Calculated properties

With r²SCAN, we obtain for one H substituting for O in amorphous In-Ga-Mg oxide (In:Ga:Mg = 1:1:1) (site-averaged) (remark: a learned potential made the glass; not checked against measurements) a reaction energy per H for filling the vacancy from H2 gas (negative = favorable), charge state 0 when empty and +1 when filled, Fermi level at the CBM of -0.05 eV and a reaction energy per H for filling the vacancy from H2 gas (negative = favorable), charge state +2 when empty and +1 when filled, Fermi level at the CBM of -0.80 eV.